Simulation summary

With r²SCAN, we obtain for La2In5Sn (No. 55) a 5p-projected electron count per In site in the occupied bands of 1.8, a mean energy of the filled indium 5p states measured from the Fermi level of -2.62 eV, a 5s-projected electron count per Sn site in the occupied bands of 1.4, a mean energy of the filled tin 5s states measured from the Fermi level of -7.02 eV, a 5p-projected electron count per Sn site in the occupied bands of 2.4 and a mean energy of the filled tin 5p states measured from the Fermi level of -2.35 eV.

With r²SCAN, we obtain for K3Sb4O10(BO3) (No. 2) a 2p-projected electron count per B site in the occupied bands of 1.1, a mean energy of the filled boron 2p states measured from the valence band edge of -4.38 eV, a 2p-projected electron count per O site in the occupied bands of 5.1 and a mean energy of the filled oxygen 2p states measured from the valence band edge of -2.31 eV.

With r²SCAN, we obtain for Y6C3Te (No. 11) a 4d-projected electron count per Y site in the occupied bands of 1.9, a 2p-projected electron count per C site in the occupied bands of 3.4, a mean energy of the filled carbon 2p states measured from the Fermi level of -2.06 eV, a 5s-projected electron count per Te site in the occupied bands of 1.7, a mean energy of the filled tellurium 5s states measured from the Fermi level of -12.37 eV and a 5p-projected electron count per Te site in the occupied bands of 4.5.

Calculations on Ba3Sr3Sb2As4 (No. 189) with r²SCAN+rVV10 yield a 5p-projected electron count per Ba site in the occupied bands of 6.0, a mean energy of the filled barium 5p states measured from the valence band edge of -13.45 eV, a 5s-projected electron count per Sb site in the occupied bands of 1.8, a mean energy of the filled antimony 5s states measured from the valence band edge of -8.49 eV, a 5p-projected electron count per Sb site in the occupied bands of 4.4 and a mean energy of the filled antimony 5p states measured from the valence band edge of -1.58 eV.

With r²SCAN, we obtain for Cu2Au2Ge (No. 12) a 3d-projected electron count per Cu site in the occupied bands of 9.8, a mean energy of the filled copper 3d states measured from the Fermi level of -2.86 eV, a 5d-projected electron count per Au site in the occupied bands of 9.7, a mean energy of the filled gold 5d states measured from the Fermi level of -5.12 eV, a 4s-projected electron count per Ge site in the occupied bands of 1.7 and a mean energy of the filled germanium 4s states measured from the Fermi level of -8.72 eV.

Calculations on La2IrCu3Sn4 (P-4m2) with r²SCAN yield a 5d-projected electron count per La site in the occupied bands of 2.2, a mean energy of the filled lanthanum 5d states measured from the Fermi level of -2.37 eV, a 4f-projected electron count per La site in the occupied bands of 0.2, a mean energy of the filled lanthanum 4f states measured from the Fermi level of -1.68 eV, a 5d-projected electron count per Ir site in the occupied bands of 8.2 and a mean energy of the filled iridium 5d states measured from the Fermi level of -2.43 eV.

Calculations on TiPdBi (No. 139) with r²SCAN yield a 6p-projected electron count per Bi site in the occupied bands of 3.4 and a mean energy of the filled bismuth 6p states measured from the Fermi level of -3.08 eV.

Calculations on CrTa2F12 (P-1) with r²SCAN+U+rVV10 yield a 3d-projected electron count per Cr site in the occupied bands of 4.2, a mean energy of the filled chromium 3d states measured from the valence band edge of -1.63 eV, a 5d-projected electron count per Ta site in the occupied bands of 2.0, a mean energy of the filled tantalum 5d states measured from the valence band edge of -7.68 eV, a 2p-projected electron count per F site in the occupied bands of 5.5 and a mean energy of the filled fluorine 2p states measured from the valence band edge of -6.27 eV.

Calculations on CaScTe2 (R-3m) with r²SCAN+rVV10 yield a 3d-projected electron count per Sc site in the occupied bands of 1.9, a mean energy of the filled scandium 3d states measured from the Fermi level of -2.77 eV, a 5s-projected electron count per Te site in the occupied bands of 1.8, a mean energy of the filled tellurium 5s states measured from the Fermi level of -12.58 eV, a 5p-projected electron count per Te site in the occupied bands of 5.0 and a mean energy of the filled tellurium 5p states measured from the Fermi level of -4.21 eV.

With r²SCAN+rVV10, we obtain for Th6PdSb2 (No. 189) a 6d-projected electron count per Th site in the occupied bands of 2.9, a mean energy of the filled thorium 6d states measured from the Fermi level of -1.84 eV, a 5f-projected electron count per Th site in the occupied bands of 0.4, a mean energy of the filled thorium 5f states measured from the Fermi level of -1.29 eV, a 4d-projected electron count per Pd site in the occupied bands of 9.0 and a mean energy of the filled palladium 4d states measured from the Fermi level of -4.13 eV.

With r²SCAN+rVV10, we obtain for NaCeSe2 (No. 166) a 5d-projected electron count per Ce site in the occupied bands of 1.7, a 4f-projected electron count per Ce site in the occupied bands of 1.2, a mean energy of the filled cerium 4f states measured from the valence band edge of -0.27 eV, a 4p-projected electron count per Se site in the occupied bands of 4.8 and a mean energy of the filled selenium 4p states measured from the valence band edge of -2.76 eV.

Calculations on Tb2MgGe2 (No. 127) with r²SCAN yield a 5d-projected electron count per Tb site in the occupied bands of 2.3, a mean energy of the filled terbium 5d states measured from the Fermi level of -2.11 eV, a 4s-projected electron count per Ge site in the occupied bands of 1.4, a mean energy of the filled germanium 4s states measured from the Fermi level of -8.74 eV, a 4p-projected electron count per Ge site in the occupied bands of 3.2 and a mean energy of the filled germanium 4p states measured from the Fermi level of -2.60 eV.